{"compound": "HfZr3S6", "space_group": "C2/m", "system": "(010) surface, 5.3 Å film", "method": "SevenNet-l3i5 (machine-learned potential)", "surface energy [J m⁻²]": 0.52}
{"compound": "hexagonal SrPd2In", "space_group": "#194", "system": "(10-10)-oriented surface, 7.9 Å thick layer", "method": "MS1", "remark": "doubtful: it includes the strain energy of another functional's geometry", "surface energy [J m⁻²]": 1.10}